Calculated properties

cadmium germanium nitride in Pna21 by AMSET without the carriers' screening of phonons (r2SCAN's bands fitted to HSE06's, with spin-orbit coupling) => n-type Seebeck coefficient S (10¹⁹ cm⁻³, 600 K, AMSET) -166 μV K⁻¹, AMSET-calculated n-type mobility at 600 K along the axis with the second-highest mobility 136 cm²/(V s), inverse electron lifetime due to polar phonons in the impurity-free crystal at 600 K 60.1 per ps, relative contribution of polar optical phonons to electron scattering in the pure crystal at 600 K 93 %, best-to-worst-axis S²σ ratio at 600 K from AMSET, at the electron concentration that maximizes the best-axis S²σ 1.1, n-type PF_max at 600 K (AMSET, best axis) 3.9 μW/(cm K²)
ordered AlSb0.5P0.5 in I-42d by AMSET without the carriers' screening of phonons (r2SCAN's bands fitted to HSE06's, with spin-orbit coupling) => n-type Seebeck coefficient S (10¹⁹ cm⁻³, 600 K, AMSET) -353 μV K⁻¹, inverse electron lifetime due to polar phonons in the impurity-free crystal at 600 K 30.9 per ps, best-to-worst-axis S²σ ratio at 600 K from AMSET, at the electron concentration that maximizes the best-axis S²σ 1.6
Y2CSe in P63/mmc, temperature: 600, bands: hse06, carriers: electrons, doping: 19 by AMSET without the carriers' screening of phonons (r2SCAN's bands fitted to HSE06's, with spin-orbit coupling) => n-type Seebeck coefficient S (10¹⁹ cm⁻³, 600 K, AMSET) -339 μV K⁻¹, n-type PF_max at 600 K calculated with AMSET 19.3 μW/(cm K²), n-type PF_max at 600 K (AMSET, best axis) 24.0 μW/(cm K²), best-to-worst-axis S²σ ratio at 600 K from AMSET, at the electron concentration that maximizes the best-axis S²σ 2.4, peak n-type ZT at 600 K with an assumed lattice thermal conductivity 0.69
Cu2CdSiSeS3 in Pmn21, temperature: 600, bands: hse06, carriers: electrons, doping: 19 by AMSET without the carriers' screening of phonons (r2SCAN's bands fitted to HSE06's, with spin-orbit coupling) => n-type Seebeck coefficient S (10¹⁹ cm⁻³, 600 K, AMSET) -204 μV K⁻¹, n-type PF_max at 600 K calculated with AMSET 5.0 μW/(cm K²), n-type PF_max at 600 K (AMSET, best axis) 6.1 μW/(cm K²), best-to-worst-axis S²σ ratio at 600 K from AMSET, at the electron concentration that maximizes the best-axis S²σ 1.5, peak n-type ZT at 600 K with an assumed lattice thermal conductivity 0.25
ordered CuGaTe1.5Se0.5 in C2 by AMSET without the carriers' screening of phonons (r2SCAN's bands fitted to HSE06's, with spin-orbit coupling) => n-type Seebeck coefficient S (10¹⁹ cm⁻³, 600 K, AMSET) -182 μV K⁻¹, inverse electron lifetime due to polar phonons in the impurity-free crystal at 600 K 19.1 per ps, relative contribution of polar optical phonons to electron scattering in the pure crystal at 600 K 88 %, n-type electrical conductivity from AMSET at a carrier density of 10¹⁹ cm⁻³ and T = 600 K 412 S/cm
CuAlTe2 in I-42d, temperature: 600, carriers: electrons, doping: 19 by AMSET, without screening, in r2SCAN with spin-orbit coupling => n-type Seebeck coefficient S (10¹⁹ cm⁻³, 600 K, AMSET) -348 μV K⁻¹
aluminum antimonide by AMSET without the carriers' screening of phonons (r2SCAN's bands fitted to HSE06's, with spin-orbit coupling) => n-type Seebeck coefficient S (10¹⁹ cm⁻³, 600 K, AMSET) -417 μV K⁻¹, inverse electron lifetime due to polar phonons in the impurity-free crystal at 600 K 22.6 per ps
Sr3Ga2P4 in C2/c, temperature: 600, bands: hse06, carriers: electrons, doping: 19 by AMSET without the carriers' screening of phonons (r2SCAN's bands fitted to HSE06's, with spin-orbit coupling) => n-type Seebeck coefficient S (10¹⁹ cm⁻³, 600 K, AMSET) -400 μV K⁻¹, n-type PF_max at 600 K calculated with AMSET 7.7 μW/(cm K²), n-type PF_max at 600 K (AMSET, best axis) 8.3 μW/(cm K²), best-to-worst-axis S²σ ratio at 600 K from AMSET, at the electron concentration that maximizes the best-axis S²σ 1.2, peak n-type ZT at 600 K with an assumed lattice thermal conductivity 0.34
Sc2SeS2 in Fddd, temperature: 600, bands: hse06, carriers: electrons, doping: 19 by AMSET without the carriers' screening of phonons (r2SCAN's bands fitted to HSE06's, with spin-orbit coupling) => n-type Seebeck coefficient S (10¹⁹ cm⁻³, 600 K, AMSET) -384 μV K⁻¹, n-type PF_max at 600 K calculated with AMSET 11.8 μW/(cm K²), n-type PF_max at 600 K (AMSET, best axis) 14.2 μW/(cm K²), best-to-worst-axis S²σ ratio at 600 K from AMSET, at the electron concentration that maximizes the best-axis S²σ 1.4, peak n-type ZT at 600 K with an assumed lattice thermal conductivity 0.50
Ag2CdGeS4 in Pmn21, temperature: 600, bands: hse06, carriers: electrons, doping: 19 by AMSET without the carriers' screening of phonons (r2SCAN's bands fitted to HSE06's, with spin-orbit coupling) => n-type Seebeck coefficient S (10¹⁹ cm⁻³, 600 K, AMSET) -190 μV K⁻¹, n-type PF_max at 600 K calculated with AMSET 3.8 μW/(cm K²), n-type PF_max at 600 K (AMSET, best axis) 4.1 μW/(cm K²), best-to-worst-axis S²σ ratio at 600 K from AMSET, at the electron concentration that maximizes the best-axis S²σ 1.1, peak n-type ZT at 600 K with an assumed lattice thermal conductivity 0.20
BiInS3 in Pnma, temperature: 600, bands: hse06, carriers: electrons, doping: 19 by AMSET without the carriers' screening of phonons (r2SCAN's bands fitted to HSE06's, with spin-orbit coupling) => n-type Seebeck coefficient S (10¹⁹ cm⁻³, 600 K, AMSET) -313 μV K⁻¹, n-type PF_max at 600 K calculated with AMSET 2.7 μW/(cm K²), n-type PF_max at 600 K (AMSET, best axis) 5.2 μW/(cm K²), best-to-worst-axis S²σ ratio at 600 K from AMSET, at the electron concentration that maximizes the best-axis S²σ 5.5, peak n-type ZT at 600 K with an assumed lattice thermal conductivity 0.15
ordered ZnSnSb1.5P0.5 in C2 by AMSET without the carriers' screening of phonons (r2SCAN's bands fitted to HSE06's, with spin-orbit coupling) => n-type Seebeck coefficient S (10¹⁹ cm⁻³, 600 K, AMSET) -251 μV K⁻¹, inverse electron lifetime due to polar phonons in the impurity-free crystal at 600 K 10.5 per ps, relative contribution of polar optical phonons to electron scattering in the pure crystal at 600 K 77 %